1. cubic Cu [Fm-3m, No. 225]: PBEsol on rescaled r2SCAN geometries bulk density of states at the Fermi energy 0.295 states/(eV atom)